We ran r2SCAN on the (110) surface of Ir2GaAl in Fm-3m and found that its work function is 5.09 eV.